| formula | space group | case | theory | remark | result |
|---|---|---|---|---|---|
| titanium nickel silicide Ti2Ni3Si4 | P-3m1 | - | SCAN | doubtful: it includes the strain energy of another functional's geometry | formation energy -0.42 eV/atom |
| InTeBr | C2/m | - | r²SCAN+D3(BJ) | - | mean distance from the In site to its 6 nearest neighbours 2.991 Å |
| intermetallic MoIr2Co | Cmcm | -0.75% isotropic strain within the (001) plane | PET-OMAD-S (machine-learned potential) | - | volume 13.1 Å³/atom |
| intermetallic Nb2Co2GaBi | I-42d | - | LDA | doubtful | electron effective mass 0.26 m_e |
| V4GaC2As | P-6m2 | - | GGA-PBEsol | - | volume 11.6 Å³/atom |
| RuAu2O5 | I4mm | - | r²SCAN+D3(BJ) | - | volume 14.4 Å³/atom |
| Ga4Sb4P5As3 | Pmm2 | on the lattice of Ga4Al4P5As3 | r²SCAN | - | mean distance to the nearest neighbour 2.397 Å; mean distance from the Sb site to its 4 nearest neighbours 2.614 Å |
| Nd2InNO3 | I4mm | - | MACE-MPA-0 (machine-learned potential) | - | bulk modulus 107 GPa |
| calcium cobalt fluoride CaCoF5 | C2/m | -3% equibiaxial strain in (001), other strain components zero | PBEsol+DMFT | - | largest lasting moment of a d shell in the paramagnet 3.792 μB; largest instantaneous moment of a d shell 3.816 μB |
| B3P2As | Pmm2 | - | vdW-DF3-opt1 | doubtful: it includes the strain energy of another functional's geometry | formation energy -0.29 eV/atom |
| LaF2I | R-3m | -3% biaxial strain in the (0001) plane | rev-vdW-DF2 | - | volume 21.3 Å³/atom |
| intermetallic MgLaYAl | P4_2/mmc | - | r²SCAN | - | density of states within about 0.4 eV of the Fermi level 0.722 states/eV per atom; energy relative to the F-43m order 18.45 meV/atom |
| intermetallic TiNi5 | Cmmm | - | HSE | without LO-TO splitting | highest zone-center phonon 277 cm-1 |
| Ba3As2Sb | P-62m | - | GGA-PBEsol | - | bulk modulus 35 GPa |
| yttrium carbide YC | Cmcm | lattice fixed to that of YB | rMS-RPBEl | - | theoretical band gap 0.00 eV |
| lanthanum nickel oxide LaNiO3 | R-3c | - | MVS | - | density of states within about 0.2 eV of the Fermi level 0.387 states/eV per atom |
| SrCaTe4 | P4/nbm | - | LDA | - | reflectance at 589 nm 43.39 %; refractive index at 589 nm 4.251; extinction coefficient at 589 nm 1.570; refractive index at 193 nm 1.409; extinction coefficient at 193 nm 1.974 |
| intermetallic YbMn2Pb2 | I4/mmm | - | HSE | not the ground state; 4f levels left out | theoretical band gap 0.00 eV |
| Ga2AlNAs2 | P3m1 | - | r²SCAN | - | volume 18.8 Å³/atom |
| magnesium selenide MgSe2 | P6_3/mmc | - | MACE-MPA-0 (machine-learned potential) | doubtful: it includes the strain energy of another functional's geometry | energy relative to the Pa-3 structure 492.9 meV/atom |
| Sn2Hg6Se6TeS | Imm2 | - | BLYP | - | density of states within about 0.4 eV of the Fermi level 0.283 states/eV per atom |
| Mn2Ir2Co2GaSi | P-4m2 | -0.75% isotropic strain within the (001) plane | HISS | - | magnetic moment 1.29 μB/atom |
| intermetallic ScRuSn5 | P4/mmm | - | PET-OMat-S (machine-learned potential) | - | volume 23.4 Å³/atom |
| niobium vanadium chromium nitride NbV2CrN4 | Cmmm | - | MS-B86bl | - | density of states within about 0.2 eV of the Fermi level 0.583 states/eV per atom; spin polarisation near the Fermi level 46.01 %; largest spin moment on one atom 2.570 μB |